Simulation summary

Compound; Symmetry; Method; (ρλ)_max (worst transport axis) [×10⁻¹⁶ Ω m²]; Spin polarisation of the current [%]
La3Mg2Rh3; P63/mcm; r2SCAN; 26.2; -18